Crystal  System  Functional  Remark  Result
bare Mo(110) surface  reaction C3H9Si* → CH3* + C2H6Si* at a full inhibitor layer of (diethylamino)trimethylsilane (bound by SiMe3(NEt2) → C4H10N* + SiC3H9*; 1.3 per nm²), lateral cell area: 1.54 nm²  transition-state theory on rev-vdW-DF2//r2SCAN+rVV10  r2SCAN+rVV10 missed its lab check on layers' densities and losses; faster ways of decomposing weren't searched; the product can fall back, so it assumes a further step that takes 1 s; the products may lie far above their lowest places; with estimated vibrations  log10 of the net rate per site in s⁻¹ at 150 °C, ignoring competing reactions -0.2; log10 of the net rate per site in s⁻¹ at 250 °C, ignoring competing reactions -0.2; log10 of the net rate per site in s⁻¹ at 350 °C, ignoring competing reactions -0.2; log10 of the net rate per site in s⁻¹ at 450 °C, ignoring competing reactions -0.3
a-SiO2 with an OH site density of 4.1 sites/nm²  reaction Ru(tmm)(CO)3 → Ru(tmm)(CO)2* + CO (Ru(tmm)(CO)3 = tricarbonyl(trimethylenemethane)ruthenium) at a full inhibitor layer of octylphosphonic acid (bound by OctPO3H2 + OH* → PC8H18O3* + H2O; 4.1 per nm²), less one molecule per cell,, supercell area 1.45 nm², p_gas = 10 Pa  transition-state theory on ωB97M-V//r2SCAN+rVV10  not checked against measurements; a higher saddle may lie on the way; from a constrained structure, not a true saddle; one patch of a glass that a learned potential made; the reference layer relaxed to a lower form; the separated products may be too high; the slab has a lower form; with estimated vibrations  log10 of the net rate per site in s⁻¹ at 150 °C, ignoring competing reactions -22.3; log10 of the net rate per site in s⁻¹ at 250 °C, ignoring competing reactions -18.4; log10 of the net rate per site in s⁻¹ at 350 °C, ignoring competing reactions -15.7